{"compound": "filled skutterudite Fe₄ThP₁₂", "system": "neutral Fe on the P site, supercell size: 34 atoms", "method": "PBEsol", "average outward movement of the atoms coordinating the defect site [angstrom]": -0.047, "maximum atomic displacement in the host lattice [angstrom]": 0.172}